DFT results

formula, space group, system, theory, remark, result
MoPt2-type VNi2, -, "(001)-oriented surface, 14.8 Å film", MACE-MPA-0 (machine-learned potential), -, surface energy 2.6 J/m2
HfZrTi2S8, P1, -, r²SCAN, doubtful: it includes the strain energy of another functional's geometry, energy of mixing from HfTiS4 and ZrTiS4 in the Pc structure -0.033 meV/atom